Simulation summary

We ran r²SCAN on AgMg3 (space group P63/mmc) and found that its perceptual lightness L* is 91, its CIE a* is 2, its b* value is -3 and its metric chroma C*ab is 4.
When Ag4CaP2 (space group R-3m) is calculated with r²SCAN, the perceptual lightness L* is 75, the CIE a* is -2, the b* value is 5 and the metric chroma C*ab is 5.